DFT results

(010) face of MnP-type RhSi with an isolated H adatom in each surface cell, surface area per cell: 142 Å²; r2SCAN; mean length of the Rh–H bonds joining the added atoms to the substrate 1.78 Å